bare bixbyite In2O3(111), surface In atom (bonded to 5 O, and to Cl of the adsorbate; 1.0 Å below the adsorbate-free surface's top heavy atom; one of 2 alike) beside reacted TaCl5 (split into Cl4Ta (on In and O) and Cl (on In)), coverage 0.56 per nm²
functional: r²SCAN on r²SCAN+rVV10 geometries
remark: other products may be lower
atoms-in-molecules (AIM) charge on In in the ground state: 1.91 e
Bader atomic charge q(In) in the core-hole final state, hole charge counted: 2.35 e